Simulation summary

| crystal | symmetry | theory | remark | formation energy from the elements [eV per atom] | experiment |
|---|---|---|---|---|---|
| MgPb2S2Se | I4/mmm | GGA-PBEsol | - | -0.8 | - |
| ZnCdMg6 | I4/mmm, No. 139 | BLYP | - | 0.0 | - |
| LiHSe (lithium hydrogen selenide) | Ama2, No. 40 | DFT-LDA | - | -0.7 | - |
| Ta3VC2 | Pm | SCAN | doubtful: it includes the strain energy of another functional's geometry | -0.6 | - |
| SbFeO3 | Pm, No. 6 | TM | not the ground state | -1.3 | - |
| Sn3NbS2Se6 | P3m1, No. 156 | r2SCAN+D3(BJ) | - | -0.4 | - |
| YPd2As2 | P-3m1 | PET-OMat-S (machine-learned potential) | - | -0.8 | - |
| TiPdPt | P63/mmc | optB88-vdW | doubtful: it includes the strain energy of another functional's geometry | -0.8 | - |
| Ta2Sr3O8 | R-3m, No. 166 | r2SCAN+D3(BJ)-ATM | doubtful: it includes the strain energy of another functional's geometry | -3.2 | - |
| PtTiZr | P4/nmm, No. 129 | PET-OMat-S (machine-learned potential) | - | -0.7 | - |
| MnSnS4 | P2/m | vdW-DF-C09 | doubtful: it includes the strain energy of another functional's geometry | -0.7 | - |
| InTaO4 (indium tantalate) | Cmmm, No. 65 | MACE-MPA-0 (machine-learned potential) | - | -2.5 | - |
| W2SeSTe2 | P1, No. 1 | PET-OMAD-S+D3(BJ) (machine-learned potential) | - | -0.4 | - |
| ZrSc4Zn | P4/mmm, No. 123 | MACE-MPA-0 (machine-learned potential) | - | -0.1 | - |
| Ag3Mo | Pmmm, No. 47 | r2SCAN+rVV10 | - | 0.5 | - |
| Zn2MgSeTeS | Cm, No. 8 | GGA-PBEsol | - | -0.8 | - |
| Ga2W5Hf | P-4m2, No. 115 | SOGGA | - | 0.0 | - |
| Au2Ni4MnMgN2 | I4/mmm, No. 139 | HSE06 hybrid DFT | not the ground state; doubtful | -0.3 | - |
| NiCu | Amm2 | r2SCAN+rVV10 | - | 0.1 | - |
| Na3VO4 | P-43m | r2SCAN meta-GGA | - | -2.3 | Na3VO4 (phase not stated): formation enthalpy -1756 kJ/mol (298 K) |
| MgPd2Al | Fm-3m | optB88-vdW | doubtful: it includes the strain energy of another functional's geometry | -0.8 | - |
| YVSe4 | I41/a | rSCAN | doubtful: it includes the strain energy of another functional's geometry | -1.1 | - |
| TeSeO6 | Pnn2, No. 34 | r2SCAN meta-GGA | - | -0.6 | - |
| LaBiO2I2 | P4mm | r2SCAN+D3(BJ) | - | -2.2 | - |